Simulation summary

## molybdenum monocarbide (space group P-6m2), silver diffusing by the vacancy mechanism, substitutional on the C site, paired with V_C
optB86b-vdW on r2SCAN geometries results
remark: not checked against measurements; the host rearranges differently round the pair and the lone vacancy
solute–vacancy binding energy (positive = attractive): 0.70 eV